Simulation summary

r2SCAN+rVV10 run on NH3 adsorbed on bare amorphous HfO2, coverage 0.84 per nm², intact (remark: one small patch, and a learned potential made the glass) finished: shortest bond from adsorbate N to surface Hf = 2.31 Å, shortest hydrogen bond (N-H···O, from the adsorbate's H to the acceptor) = 2.01 Å, largest change in N-H bond length on adsorption = 0.020 Å